With DFT (PBEsol), we obtain for a (101) film of Mg5Y (about 13 Å thick ({301} on the underlying tetragonal axes), with Cd for the outermost Mg) a density of electronic states g(E) within roughly 0.2 eV on either side of the Fermi level of 0.718 states/eV per atom.
Calculations on ZrTi2Nb6 (C2/m) with r2SCAN+SOC yield a density of electronic states g(E) within roughly 0.2 eV on either side of the Fermi level of 1.555 states/eV per atom.